DFT results

otherwise bare Si(001)-(2×1), reaction SiH2* → SiH* + H* (decomposition of an adsorbed fragment; the group's H moves to a surface Si atom that is two bonds from its site) bridging the two atoms of one dimer (Si and Si), surface cell area 2.36 nm² by RPBE//r2SCAN+rVV10 (remark: r2SCAN+rVV10 missed its lab check on barriers; the path was followed in a higher electronic state) => activation energy Ea 1.05 eV, activation energy of the reverse reaction 0.85 eV
hydroxylated (101) surface of α-cristobalite SiO2, 4.9 OH nm⁻², all single silanols, reaction O-SiMe3* + O3 → O-SiMe2(OOOMe)* (oxidant's insertion; following O-H* + SiMe3(NMe2) → O-SiMe3* + HNMe2; the grafted Si is bonded to one O of the surface), surface cell area 1.63 nm² by HSE06-D3(BJ)//r2SCAN+rVV10 (remark: not checked against measurements; one determinant describes ozone poorly) => ΔE‡ (from the adsorbed state) 1.27 eV, ΔETS with reactants at infinite separation as reference 1.02 eV, activation energy of the reverse reaction 4.10 eV, overall activation energy, largest rise from any state to a later one 1.27 eV
bare Cu(111) slab, reaction MoCl5 → MoCl4* + Cl*, 0.88 nm² surface unit cell by RPBE//r2SCAN+rVV10 (remark: r2SCAN+rVV10 missed its lab check on barriers) => barrier height measured from the adsorbed state 0.20 eV, ΔE‡ relative to the separated reactants -0.62 eV
hydroxylated anatase TiO2(001) carrying 4.7 singly coordinated OH per nm², etch step HCl(g) → Cl (on 1 Ti) + H (on 1 O) (HCl splitting its H-Cl bond, starting over Ti and O), surface unit cell of 1.28 nm² by r2SCAN+rVV10 (remark: not checked against measurements) => barrier height measured from the adsorbed state 0.19 eV, saddle-point energy relative to the separated reactants -0.09 eV, activation energy of the reverse reaction 0.36 eV, overall energy barrier (largest energy rise from any state to any later state) 0.19 eV
(111)-oriented TiN terminated by a full monolayer of fluorine instead of the next plane of nitrogen, reaction F* + aniline → NHPh* + HF, 0.93 nm² surface unit cell by r2SCAN+rVV10 (remark: this method missed its lab check on barriers) => barrier height measured from the adsorbed state 2.35 eV, ΔE‡ relative to the separated reactants 1.78 eV
bare Ru(0001), reaction OMe* → O* + CH3* (ligand's decomposition on a metal; following MeOH → OMe* + H), 1.01 nm² cell by r2SCAN+rVV10 => activation energy Ea 1.35 eV, activation energy of the reverse reaction 2.36 eV
non-crystalline Al2O3 with an areal fluorine density of 7.2 atoms nm⁻², reaction F* + MoOCl4 → MoOFCl4* (bound by one of its O in the place of that F), 1.11 nm² surface unit cell by r2SCAN+rVV10 (remark: this method missed its lab check on barriers; includes a rearrangement of the surface; one patch of a glass that a learned potential made; the slab has a lower form) => barrier height measured from the adsorbed state 1.07 eV
clean GaN(10-10), with one In atom in the nearest like top site that isn't bonded to the site, reaction NH3(g) → NH2* + H* (dissociative adsorption; NH2 goes to the Ga atom and H to the N atom) at two bonded surface atoms (bare Ga and bare N), 1.32 nm² cell by ωB97M-V//r2SCAN+rVV10 (remark: r2SCAN+rVV10 missed its lab check on barriers; the adsorbed state is at another site) => ΔE‡ (from the adsorbed state) 0.99 eV
HfF4(100) carrying one additional HfF4 formula unit, ligand transfer F* + AlCl(CH3)2 → CH3* + AlFCl(CH3), which hands CH3 to the added Hf atom (originally bonded to 6 F), surface unit cell of 1.52 nm² by r2SCAN+rVV10 (remark: this method missed its lab check on barriers; a higher saddle may lie on the way; the barrier may be largely the molecule's release from another site) => barrier height measured from the adsorbed state 1.01 eV, saddle-point energy relative to the separated reactants -0.92 eV, reverse barrier from the adsorbed products 0.26 eV, overall barrier height with desorption, max(Ej − Ei) for state j after state i 2.31 eV
β-phase Si3N4(0001) with surface group densities of 6.0 nm⁻² (NH2) and 6.0 nm⁻² (NH), reaction N-H* + AlEt3 → N-AlEt2* + C2H6 (first ligand exchange), surface cell area 1.50 nm² by ωB97M-V//r2SCAN+rVV10 (remark: r2SCAN+rVV10 missed its lab check on barriers) => ΔE‡ (from the adsorbed state) 1.34 eV, ΔETS with reactants at infinite separation as reference -0.29 eV, reverse barrier from the adsorbed products 1.43 eV
AlN(0001) with a mixed 3:1 NH2:NH3 termination, one group on every top Al atom, reaction AcOH → C2H3O2* + H* (AcOH = acetic acid), 1.00 nm² surface unit cell by HSE06-D3(BJ)//r2SCAN+rVV10 (remark: r2SCAN+rVV10 missed its lab check on barriers; the polar slab has an unscreened field) => barrier height measured from the adsorbed state 0.02 eV, ΔE‡ relative to the separated reactants -0.56 eV
otherwise hydrogen-terminated Ge(001) 2x1 surface, reaction GeH3* + H* → GeH2* + H2(g) (elimination from an adsorbed fragment; the group's H leaves with the other site's H) at neighbouring atoms of two dimers in one row (Ge-GeH3 and Ge-H), surface cell area 2.56 nm² by rev-vdW-DF2//r2SCAN+rVV10 (remark: not checked against measurements; no saddle was found) => activation energy Ea 1.75 eV